Calculated properties

When In₂GaAlS₆ (R3) is calculated with SevenNet-l3i5 (machine-learned potential), the volume is 20.5 Å³/atom.
We ran PBEsol on TaNbO₄ (Pmmm) (+2.4% uniaxial strain along [010]) and found that its volume is 11.8 Å³/atom.